Computed values

COOH on (211)-oriented rhodium with a preadsorbed MeCp density of 1.7 × 10¹⁴ cm⁻², 1.78 nm² cell by RPBE//rev-vdW-DF2 (remark: the same calculation in rev-vdW-DF2 missed its lab check on clean surfaces; the layer has a lower arrangement that the search missed) -> E$_{f}$ [H$_{2}$O(g)/CH$_{4}$(g)/H$_{2}$(g) reference] 1.48 eV
Al(CH$_{3}$)$_{2}$(ads) on (Al,Sc)-terminated Al$_{3}$Sc(111) with Cl preadsorbed at 8.6 nm⁻², 1.16 nm² cell by rev-vdW-DF2 (remark: this method missed its lab check on clean surfaces; the layer rearranges into a higher form than its reference, and a lower one may exist) -> formation energy (reference species: Al(s), CH$_{4}$(g), H$_{2}$(g)) 0.48 eV
Si interstitial defect near the interface between SiO$_{2}$ and the underlying Si$_{3}$N$_{4}$, 2.3 Å into the amorphous Si3N4 from interface 1, bonded to 2 N at charge +2, bonded to 1 N + 3 Si at charge -2, Fermi level at the VBM of amorphous Si3N4, against Si by HISS (remark: one site in one model; includes a wider rearrangement of the stack; not checked against measurements) -> defect formation energy in charge state -1 6.14 eV
interstitial H near the monoclinic ZrO$_{2}$(001)/amorphous SiO$_{2}$ interface, 0.4 Å into the amorphous SiO2 from interface 1, bonded to 1 O at charge +1, bonded to 2 Zr at charge -1, Fermi level at the VBM of monoclinic ZrO2, against H2 molecules by HISS (remark: one site in one model; not checked against measurements) -> defect formation energy in charge state +1 -4.45 eV
a C vacancy near the interface of SiO2 on the polar faces of 4H-SiC (model 3), 3.2 Å into the 4H-SiC from interface 2, the C face, (000-1), of 4H-SiC against SiO2, at a site bonded to 4 Si, Fermi level at the VBM of 4H-SiC, against graphite by HSE06 hybrid DFT (remark: one site in one model; a nearby site is lower; a lower state of another sort isn't counted; not checked against measurements) -> defect formation energy in charge state +1 3.15 eV
Al(dmap)Cl adsorbed on Al/Cu-terminated θ-CuAl2(101), dmap: 1-dimethylamino-2-propoxide by RPBE//rev-vdW-DF2 (remark: the same calculation in rev-vdW-DF2 missed its lab check) -> E$_{f}$ vs. Al(s), CH$_{4}$(g), H$_{2}$O(g), NH$_{3}$(g), HCl(g) and H$_{2}$(g) 2.86 eV
Pt(111) slab carrying adsorbed Pt(cyclo[C(CH$_{2}$)CHCHCHCH]) by rev-vdW-DF2 (remark: this method missed its lab check; an adsorbate's ring lies on the surface, and has nearly left its metal) -> formation energy (reference species: Pt(s), CH$_{4}$(g), H$_{2}$(g)) 5.75 eV
CH$_{2}$C(ads) on Ni$_{2}$Al$_{3}$(10$\bar{1}$1) with Al termination by RPBE//rev-vdW-DF2 (remark: the same calculation in rev-vdW-DF2 missed its lab check) -> formation energy (reference species: CH$_{4}$(g), H$_{2}$(g)) 2.23 eV
interstitial O near the a-HfO$_{2}$/a-In$_{3}$GaZn$_{2}$O$_{8}$ interface, 1.0 Å into the amorphous HfO2 from interface 1, bonded to 2 Hf + 1 O + 1 Zn at charge +2, bonded to 1 Hf + 1 In + 1 Zn at charge -2, Fermi level at the VBM of amorphous In3GaZn2O8, against O2 molecules by HSE06 hybrid DFT (remark: one site in one model; not checked against measurements) -> defect formation energy in charge state +1 -0.40 eV, defect formation energy in charge state 0 0.71 eV, defect formation energy in charge state -1 2.69 eV, defect formation energy in charge state -2 3.90 eV
single H trapped at an O vacancy in amorphous In–Sb–O with an In:Sb cation ratio of 5:1, mean over sites, Fermi level at the conduction band minimum, against ½O2 and ½H2 by DD-PBE0 (remark: a learned potential made the glass; not checked against measurements; some of its traps are shallow in r2SCAN, and may ionise in a larger cell) -> formation energy in charge state -1 3.94 eV
near-interface V_O in a ZrO$_{2}$/SiO$_{2}$/Si(001) heterostructure, 0.1 Å into the amorphous SiO2 from interface 3, the second interface of SiO2 with ZrO2, at a site bonded to 3 Zr, Fermi level at the VBM of Si, against O2 molecules by HSE06 hybrid DFT (remark: one site in one model; not checked against measurements) -> defect formation energy in charge state +1 5.29 eV, defect formation energy in charge state 0 5.72 eV
substitutional As on an In site near the HfO$_{2}$/InAs(001) interface with In-terminated InAs, 0.9 Å into the InAs from interface 2, the lower cation-terminated (001) face of InAs against HfO2, at a site bonded to 2 As + 2 O, Fermi level at the VBM of InAs, against grey As and tetragonal In by HISS (remark: one site in one model; a hybrid's energy for a metal is a doubtful reference; not checked against measurements) -> defect formation energy in charge state +2 -0.11 eV, defect formation energy in charge state +1 0.83 eV, defect formation energy in charge state 0 1.57 eV